Formula	Symmetry	Case	Theory	Remark	WF [eV]
Pt2NiCu9	P-3m1	(0001) slab, 12.5 Å film	r2SCAN	doubtful: the k-mesh, or the interpolation on it, may be too coarse	4.9
Mo6Ni7	R-3m	(10-11) slab, 8.0 Å film	LDA	-	4.3
CaIrInGa2Al	Pmma	(001) surface, 21.3 Å film	PBEsol	-	3.3
Sr2AuIn3	Cm	(010) slab, 7.3 Å film	PBEsol	-	3.6
Zr3PtN	Cmcm	(110) slab, 12.8 Å film	r2SCAN	-	3.2
MgSc2Fe	P4/mmm	(110) surface, 4.4 Å film	MS1	-	3.2
pyrite-type rhodium dioxide	-	(110) slab, 6.8 Å film	PBEsol	-	5.6
MgPd5Ag4	P4/mmm	(110) slab, 8.9 Å film	r2SCAN+SOC	-	4.6
ScCo4Sn2Ge4	I-42m	(001) slab, 12.4 Å film	HSE06	-	4.8
Co5Pt4	I4/mmm	(110) slab, 11.1 Å film	PBEsol	-	5.3
HfZr2C3	P-3m1	(10-10) slab, 5.7 Å film	TM	-	3.8
Nb6FeAs2	P-62m	(10-10) slab, 18.3 Å film	optB88-vdW	-	3.9
SrMgZn2	R-3m	(11-20) slab, 9.2 Å film	TASK	-	3.2
Nb3Pd	Cmmm	(010) slab, 4.4 Å film	PBEsol	-	4.4
Zr8N3O2	C2/m	(110) slab, 11.0 Å film	HISS	-	3.0
W2Mo	I4/mmm	(001) surface, 9.4 Å film	LDA	-	4.5